First-principles data

At the r²SCAN level, LaRu4B4 in P42/n shows a CIELAB lightness L* of 77, a CIELAB red-green coordinate a* of 1, a b* of 0.00 and a chroma (C*ab) of 1.
At the r²SCAN level, Fe2Pd3Pt in Cmmm shows a CIELAB lightness L* of 83, a CIELAB red-green coordinate a* of 0.00, a b* of 0.00 and a chroma (C*ab) of 0.00.
According to r²SCAN, Pd4AgP in C2/c has a CIELAB lightness L* of 77, a CIELAB red-green coordinate a* of 0.00, a b* of 2 and a chroma (C*ab) of 2.
According to r²SCAN, BPd6 in C2/c, #15 has a CIELAB lightness L* of 82, a CIELAB red-green coordinate a* of 0.00, a b* of 4 and a chroma (C*ab) of 4.
According to r²SCAN, AlMnV in I4mm, #107 has a CIELAB lightness L* of 77, a CIELAB red-green coordinate a* of 1, a b* of -1 and a chroma (C*ab) of 1.
At the r²SCAN level, CaCoGe2 in Cmcm, #63 shows a CIELAB lightness L* of 69, a CIELAB red-green coordinate a* of 7, a b* of 5 and a chroma (C*ab) of 9.
According to r2SCAN+rVV10, BaSc2Bi2O in P4/mmm has a CIELAB lightness L* of 67, a CIELAB red-green coordinate a* of 0.00, a b* of -2 and a chroma (C*ab) of 2.
At the r²SCAN level, Ag2InSr2 in C2/m, #12 shows a CIELAB lightness L* of 82, a CIELAB red-green coordinate a* of 3, a b* of 0.00 and a chroma (C*ab) of 3.
According to r²SCAN, BiHf6Pt in Pm-3, #200 has a CIELAB lightness L* of 83, a CIELAB red-green coordinate a* of 2, a b* of 11 and a chroma (C*ab) of 12.
According to r²SCAN, GaIr2Zr2 in C2/c, #15 has a CIELAB lightness L* of 77, a CIELAB red-green coordinate a* of 3, a b* of 1 and a chroma (C*ab) of 3.
According to r²SCAN, GaPdSc4Zn2 in R-3m, #166 has a CIELAB lightness L* of 73, a CIELAB red-green coordinate a* of 3, a b* of 2 and a chroma (C*ab) of 4.
At the r²SCAN level, Ni4Rh5 in I4/mmm shows a CIELAB lightness L* of 89, a CIELAB red-green coordinate a* of 0.00, a b* of 2 and a chroma (C*ab) of 2.
At the r²SCAN level, MnNb2W in Fm-3m, #225 shows a CIELAB lightness L* of 84, a CIELAB red-green coordinate a* of -1, a b* of 8 and a chroma (C*ab) of 8.
According to r²SCAN, AgAu2Sn2 in Immm, #71 has a CIELAB lightness L* of 91, a CIELAB red-green coordinate a* of 2, a b* of 0.00 and a chroma (C*ab) of 2.
At the r²SCAN level, CuNiY2 in P21/m, #11 shows a CIELAB lightness L* of 79, a CIELAB red-green coordinate a* of 0.00, a b* of 3 and a chroma (C*ab) of 3.
According to r2SCAN+rVV10, CaInLa2O in P4/mmm, #123 has a CIELAB lightness L* of 77, a CIELAB red-green coordinate a* of 2, a b* of 3 and a chroma (C*ab) of 3.